Simulation summary

[PBEsol] SrFe2TiO6 in R32 (remark: not the ground state): density of states within about 0.2 eV of the Fermi level = 0.486 states/eV per atom, largest spin moment on one atom = 2.469 μB
[PET-OMat-S (machine-learned potential)] monoclinic PtPdSi₂ in P2₁/m, monoclinic, (010) plane strained biaxially by -3%: lowest optical phonon at the zone centre (negative if imaginary) = 35.87 cm⁻¹
[PBE] CoCuSi4 in R-3m, +3% biaxial strain in the (0001) plane: density of states within about 0.2 eV of the Fermi level = 0.305 states/eV per atom, energy relative to the unstrained cell = 18.50 meV/atom, mean in-plane stress, positive in tension = 6.799 GPa
[PET-MAD-S 1.6 (machine-learned potential)] monoclinic Li₄Au₃Cu₃Ge₂ in Cm, monoclinic, (010) plane strained biaxially by +3.6%: energy relative to the unstrained cell = 16.60 meV/atom, mean in-plane stress, positive in tension = 4.367 GPa